compound	space group	system	method	result
B₁₂PbSn	P4/mmm	P = 6 GPa	DFT (PBE)	theoretical E_g (direct) 0.872 eV
ScMn₆Sn₆	P6/mmm	without spin polarization	DFT (PBEsol)	ΔE vs. FM start 412.7 meV per Mn atom
antiperovskite Sc₃InN	Pm3̄m	-4.5% (001) biaxial strain	PET-MAD-S 1.6 (machine-learned potential)	wavenumber of the lowest-lying optical phonon at the Brillouin zone centre (negative if imaginary) 160.8 1/cm
InGaAsSb	Pmm2	-	DFT (PBEsol)	unit-cell edge length a 4.290 Å; b-axis lattice constant 4.324 Å; c-axis lattice parameter 6.115 Å; volumetric mass density 5.580 g/cm³; mean NN distance 2.583 Å; shortest As–neighbor distance in the first coordination shell 2.529 Å